First-principles data

Formula  Symmetry  System  Method  Result
trigonal SiSn  P3m1, #156  silicon-site aluminum (site 2 of 3), Al doping level: 8.33%  DFT (r2SCAN)  cell parameter a 4.258 Å; lattice parameter c 10.46 Å; ⟨d_NN⟩ (dopant site, 4-fold coordination) 2.638 Å; per-atom volume change ΔV/V_0 0.773 %
rhombohedral ZrTiN2  R-3m, #166  zirconium-site hafnium, Hf doping level: 25%  DFT (PBEsol)  cell parameter a 3.100 Å; lattice parameter c 30.29 Å; ⟨d_NN⟩ (dopant site, 6-fold coordination) 2.210 Å; per-atom volume change ΔV/V_0 -0.406 %